Calculated properties

Task: estimate the HSE06 result for a Ga vacancy near the interface of Al2O3 on GaN(0001) (0.8 Å into the GaN from interface 1, the Ga face, (0001), of GaN against Al2O3, at a site bonded to 3 N + 1 O) (remark: one site in one model; a metastable level; a broken-symmetry spin state; this method missed its lab check).
Answer: Et − Ev (0/-1), GaN 1.13 eV, E_CBM(GaN) − ε(0/-1) 2.08 eV, trap energy ET − EV for the 0/-1 transition, with respect to the a-Al2O3 valence band 1.55 eV and (0/-1) charge transition level below the CBM of amorphous Al2O3 3.89 eV

Task: estimate the r²SCAN+rVV10 result for atomic H adsorbed on InP(100)-(2×2), ending in P dimers with one H each (coverage 0.72 per nm²) (remark: a self-trapped state could be lower; the gap nearly closes, so it's sensitive to the cell and method).
Answer: shortest bond length between an H atom of the adsorbate and an P atom of the surface 1.41 angstrom

Task: estimate the RPBE//r²SCAN+rVV10 result for the reaction Zr* + 4 F* + TMEDA(g) → ZrF4(TMEDA)(g) (TMEDA = tetramethylethylenediamine) at the added Zr atom (originally bonded to 6 F) on β-ZrF4(100) slab with one ZrF4 unit added (1.54 nm² cell) (remark: not checked against measurements).
Answer: total reaction energy per atom removed -1.11 eV

Task: estimate the PBEsol result for (110) cleavage with Ni replacing Fe atoms at the fracture plane in cubic iron in Im-3m (4.55 Ni per nm² or 1 per 4 primitive cells of the plane, neutral cell, cut between atomic planes 1.97 Å apart, with Ni in the crystal before cleaving).
Answer: Bader charge on Ni -0.30 e, nearest Ni–Fe separation 2.415 angstrom, Ni magnetic moment 0.93 μB and dilation normal to the plane of the sheet 0.04 angstrom

Q: What does ωB97M-V/C-PCM//B3LYP-D4 give for the Hf-O bond-breaking reaction in aqueous etching of Hf silicate by the F⁻ ion (cluster model Hf(OH)3-OSi(OH)3) (3 further explicit waters, etchant at 1 mol/L, a path on which the metal first binds the new group) (remark: this method missed its lab check; includes the metal's uptake of water; the metal may hold too few waters; forms with a further bridge, which can be much lower, were left out)?
A: The free energy of the product complex with respect to the isolated reactants at 25 °C is -83.2 kJ/mol.

Q: What does HSE06 give for N on O's site next to a vacancy of O in HfO2 in Pca21 (in its lowest form at each charge) (remark: not checked against measurements)?
A: The trap level Et − Ev (0/+) is 4.06 eV, the pressure coefficient of the (+1/0) transition level relative to the valence band maximum is -5 meV/GPa and the d(EC − ET)/dp, +1/0 level is 14 meV/GPa.

Task: estimate the binary-encounter-Bethe (BEB) theory on Hartree-Fock orbitals with an ωB97M-V threshold result for gaseous ZnEt(iPr) (name: ethyl(isopropyl)zinc) (remark: not checked against measurements).
Answer: maximum of the total ionization cross section σ_ion(E) for electron collisions 16.8 Å² and energy of the electron-impact ionisation cross-section maximum 75 eV

Task: estimate the ωB97M-V without VV10//ωB97X-D3(BJ) result for gaseous V(SiH3)3 (name: tris(silyl)vanadium) (remark: not checked against measurements).
Answer: mean static electronic polarisability 19.6 Å^3

Task: estimate the HSE06 on r²SCAN geometries result for an O atom (bonded to 1 In, 1 Ga and 1 Zn; 3.15 Å from the defect) at an O vacancy holding one H (charge +1; as H on metal; the missing O was bonded to 2 In and 2 Zn; nearest metals Zn at 2.0 Å, In at 2.1 Å, In at 2.4 Å, Zn at 2.6 Å and Zn at 3.1 Å) in a-InGaZnO (In:Ga:Zn = 3:1:1) (remark: such values missed their lab check; a learned potential made the glass).
Answer: nuclear quadrupole coupling constant C_Q of ¹⁷O 4.60 MHz

Q: What does r²SCAN+rVV10 give for an isolated W adatom on W(110) with 0.25 ML of Al substituted into the surface layer (remark: the added element's arrangement is assumed)?
A: The nearest-neighbor W distance at the saddle point of the minimum-barrier hop is 2.34 angstrom, the adatom height at the transition state of the easiest hop, relative to the clean surface's outermost atom is 1.62 angstrom, the Bader partial charge at the lowest-barrier hop's transition state is -0.66 e and the Hirshfeld spin moment (absolute value) of the diffusing adatom at the top of the lowest hopping barrier is 0.69 μB.

Q: What does rev-vdW-DF2 give for Ti(OMe)4 adsorbed on bare TiN(100) (coverage 0.86 per nm², intact)?
A: The shortest bond length between an Ti atom of the adsorbate and an N atom of the surface is 1.90 angstrom.

Q: What does HSE06 on r²SCAN geometries give for an O atom (bonded to 2 Ga and 1 Zn at 1.85 to 1.92 Å) (the 3rd highest in coupling of 3 such) in amorphous In-Ga-Zn oxide (In:Ga:Zn = 1:3:2) (defect-free, quenched sample 7) (remark: such values missed their lab check; a learned potential made the glass)?
A: The nuclear quadrupole coupling constant C_Q of ¹⁷O is 4.10 MHz.

Task: estimate the transition-state theory on HSE06-D3(BJ)//r²SCAN+rVV10 result for H2 adsorbed on a full inhibitor layer of butanethiol (bound by BuSH + OH* → C4H9S* + H2O; 2.7 per nm²) on non-crystalline TiO2 with 4.1 surface OH groups per square nanometer (1.46 nm² cell) (remark: r2SCAN+rVV10 missed its lab check on layers' densities and losses; one patch of a glass that a learned potential made).
Answer: molecular desorption activation energy from the local Arrhenius slope at 250 °C 0.03 eV, lg(k_des/s⁻¹), molecular desorption, T = 150 °C 12.5, lg(k_des/s⁻¹), molecular desorption, T = 250 °C 12.6, lg(k_des/s⁻¹), molecular desorption, T = 350 °C 12.6 and lg(k_des/s⁻¹), molecular desorption, T = 450 °C 12.6

Task: estimate the CCSD(T)//ωB97X-D3(BJ) result for the gas-phase dissociative ionization e⁻ + GaMe2Cl → GaMe2 + Cl⁺ + 2 e⁻ (remark: not checked against measurements).
Answer: thermochemical onset at 0 K 17.63 eV

Q: What does optB88-vdW//r²SCAN+rVV10 give for the reaction HfCp2Me2 → Hf(C5H5)2Me* + Me* (HfCp2Me2 = bis(cyclopentadienyl)dimethylhafnium) on amorphous WO3 with 4.1 OH/nm² (model of the native oxide on W) (1.46 nm² cell) (remark: r2SCAN+rVV10 missed its lab check on barriers; one patch of a glass that a learned potential made)?
A: The activation energy Ea referenced to the adsorbed state is 0.62 eV and the apparent activation energy relative to the separated reactants is -0.49 eV.

Q: What does rev-vdW-DF2 give for the surface reaction cyclo[C(CH(CH2)2)CCHC(CH3)(O)CCH](a) → cyclo[C(CH(CH)(CH2))CCHC(CH3)(O)CCH](a) + H(a) on the Ru(10-15) facet (remark: not checked against measurements)?
A: The reaction energy for separately adsorbed reactants and products is -0.39 eV.

Q: What does r²SCAN+rVV10 give for SiH3 on the bare RuAl(110) surface (coverage 1.00 per nm², intact) (remark: partly dissociated, with a bond stretched by over 18%; at best metastable, as a reacted form is lower in r2SCAN+rVV10)?
A: The adsorbate charge state from Bader charge analysis (net charge, electron gain negative) is -0.34 e, the ΔΦ_ads is 0.11 eV and the modulus of the adsorbate's Hirshfeld-projected spin magnetic moment is 0.00 μB.

Task: estimate the one-shot HSE06 on r²SCAN+rVV10 orbitals and geometries result for a free-standing (110) film of 4 cation layers cut from non-polar orthorhombic (Pbcn) ZrO2 (indexed on a 5.0 × 5.6 × 5.2 Å cell, with 3 H2O taken up on each face per 39 Å² cell) (remark: not checked against measurements).
Answer: parent-crystal ΔE vs. bulk monoclinic (P21/c) 108.6 meV per cation

Task: estimate the HSE06 (relaxed in HSE06) result for F on O's site in amorphous In-Ga oxide (In:Ga = 1:1) (at an O site originally bonded to Ga at 1.98 Å, Ga at 2.04 Å, In at 2.16 Å, In at 2.54 Å) (remark: a learned potential made the glass; not checked against measurements; one site in one model).
Answer: trap depth Ec − Et (-/+) -0.73 eV

Q: What does RPBE + transition-state theory with r²SCAN vibrations give for tetragonal niobium trialuminide in I4/mmm (stoichiometric crystal, D022 structure) (remark: the same calculation in r2SCAN missed its lab check on diffusion in compounds; leaves out a mechanism that could be faster; a lower path may exist)?
A: The Ea(Nb, ∥ c, 300 °C) for net transport, non-tracer is 4.56 eV, the base-10 logarithm of the net-transport diffusion coefficient of niobium along [001], as distinct from its tracer value, in cm²/s at 100 °C is -61.3, the base-10 logarithm of the net-transport diffusion coefficient of niobium along [001], as distinct from its tracer value, in cm²/s at 300 °C is -39.8 and the base-10 logarithm of the net-transport diffusion coefficient of niobium along [001], as distinct from its tracer value, in cm²/s at 400 °C is -33.9.

Task: estimate the LAK on r²SCAN geometries result for an O atom (bonded to 1 Ga and 2 Zn; 3.19 Å from the defect) at interstitial H (charge +1; as a hydroxyl; nearest metals In at 2.6 Å, Ga at 2.7 Å, Zn at 2.7 Å, Zn at 2.8 Å and Ga at 3.0 Å) in amorphous InGaZnO4 (remark: such values missed their lab check; a learned potential made the glass).
Answer: nuclear quadrupole coupling constant C_Q of ¹⁷O 3.81 MHz

Q: What does scalar-relativistic LDA give for the isolated neutral Li–Tc diatomic system (lowest electronic state found, relative to the separate atoms) (remark: not checked against measurements)?
A: The pair potential V(r) at r = 1.4 Å is 2.777 eV, the pair potential V(r) at r = 1.5 Å is 1.656 eV, the pair potential V(r) at r = 1.6 Å is 0.706 eV, the pair potential V(r) at r = 1.8 Å is -0.304 eV, the pair potential V(r) at r = 2 Å is -1.097 eV and the pair potential V(r) at r = 2.2 Å is -1.555 eV.

Q: What does HISS give for oxygen vacancy in amorphous mixed In–Ga oxide, metal ratio In:Ga = 3:1 (mean over samples) (remark: a learned potential made the glass; not checked against measurements)?
A: The minimax barrier for long-range diffusion starting at the lowest-energy site, charge state +2 is 1.65 eV.

Q: What does harmonic transition-state theory on optB88-vdW//rev-vdW-DF2 give for BN_ads → B_ads + N_ads on the (111) surface of iridium (remark: the same calculation in rev-vdW-DF2 missed its lab check on barriers)?
A: The log10 of the forward rate coefficient in s⁻¹ at 200 °C is 1.7, the log10 of the forward rate coefficient in s⁻¹ at 300 °C is 3.7, the log10 of the forward rate coefficient in s⁻¹ at 400 °C is 5.0 and the log10 of the reverse rate constant in s⁻¹ at 300 °C, per site at unit coverages is 0.7.

Task: estimate the HSE06 result for a lanthanum-on-arsenic substitution in monoclinic arsenic selenide in C2/m (on the 4i site with 3 Se neighbours at a mean 2.47 Å) (remark: this method missed its lab check).
Answer: stable dopant charge state q (the only one) 0.00 e

Task: estimate the scalar-relativistic r²SCAN result for the isolated neutral Cd–In diatomic system (lowest electronic state found).
Answer: E_HOMO at R = 0.8 Å -5.54 eV, E_HOMO at R = 0.9 Å -6.92 eV, E_HOMO at R = 1 Å -6.44 eV, E_HOMO at R = 1.1 Å -5.20 eV, E_HOMO at R = 1.2 Å -5.08 eV and E_HOMO at R = 1.3 Å -5.30 eV

Task: estimate the harmonic transition-state theory on optB88-vdW//rev-vdW-DF2 result for COH* dissociation to CO* + H* at the (0001) surface of cobalt (remark: the same calculation in rev-vdW-DF2 missed its lab check on barriers).
Answer: log10 of the forward rate coefficient in s⁻¹ at 200 °C 3.4, log10 of the forward rate coefficient in s⁻¹ at 300 °C 5.1, log10 of the forward rate coefficient in s⁻¹ at 400 °C 6.2 and log10 of the reverse rate constant in s⁻¹ at 300 °C, per site at unit coverages -3.7

Q: What does ωB97M-V//ωB97X-D3(BJ) give for the gas-phase abstraction Rh(C2H4)2(acac) + CH3 → Rh(CH3C(O)CHC(CH2)O)(C2H4)2 + CH4 (acac: acetylacetonate) (remark: this method missed its lab check on transition metals' reaction enthalpies)?
A: The heat of reaction ΔH at 298 K is -42.9 kJ/mol, the free enthalpy of reaction ΔrG at 100 °C and 1 bar is -40.6 kJ/mol, the free enthalpy of reaction ΔrG at 200 °C and 1 bar is -40.1 kJ/mol, the free enthalpy of reaction ΔrG at 300 °C and 1 bar is -39.6 kJ/mol and the free enthalpy of reaction ΔrG at 400 °C and 1 bar is -39.0 kJ/mol.

Q: What does ωB97M-V/C-PCM//B3LYP-D4 give for the aqueous cleavage of the Si-Si bond of SiH(OH)2-SiH3 (a cluster model of silicon) by water (3 further explicit waters, in pure water, direct path with no adduct) (remark: this method missed its lab check; the change with temperature is unreliable)?
A: The log10(k_Eyring/s⁻¹) per bond at 80 °C in pure water is -3.5 and the log10(k_Eyring/s⁻¹) per bond at 160 °C in pure water is -2.1.

Q: What does LC-ωPBE-D3(BJ)/SMD//B3LYP-D4 give for nucleophilic cleavage of the Si–O bond in Si(OH)F2-OH by aqueous F⁻ (3 further explicit waters, etchant at 1 mol/L, associative path) (remark: this method missed its lab check)?
A: The relative Gibbs energy of the pre-reactive complex (25 °C, separated reactants as zero) is 8.0 kJ/mol, the ΔG of TS1 for Si-F bond formation at 25 °C with respect to the separate reactants is 24.8 kJ/mol, the Gibbs free energy of the first intermediate (adduct) relative to the separated reactants at 25 °C is -5.9 kJ/mol, the ΔG(separated reactants → transition state 2) for forming the Si–O bond at 25 °C is 32.8 kJ/mol, the free energy of intermediate 2 (an adduct) with respect to the isolated reactants at 25 °C is 28.9 kJ/mol and the Gibbs energy ΔG of transition state 3 (involving 2 hydrogen transfers) at 25 °C referenced to the reactants at infinite separation is 55.0 kJ/mol.

Q: What does HSE06 on r²SCAN geometries give for an O atom (bonded to 1 Ga and 3 Zn; 3.81 Å from the defect) at an O vacancy (charge +2; the missing O was bonded to 1 Ga and 3 Zn; nearest metals Zn at 2.1 Å, Ga at 2.3 Å, Zn at 2.5 Å, Zn at 2.6 Å and Zn at 3.1 Å) in amorphous In-Ga-Zn oxide (In:Ga:Zn = 1:3:6) (remark: such values missed their lab check; a learned potential made the glass; includes a lasting rearrangement of the glass)?
A: The nuclear quadrupole coupling constant C_Q of ¹⁷O is 2.71 MHz.

Task: estimate the r²SCAN+rVV10 result for wurtzite Al0.75Sc0.25N with Y on 2.08% of the cation sites (stress-free, one quasi-random Al35Sc12YN48 cell, single domain) (remark: not checked against measurements).
Answer: elastic modulus C11 323 GPa, elastic modulus C12 147 GPa, elastic modulus C13 129 GPa, elastic modulus C33 246 GPa and elastic modulus C44 102 GPa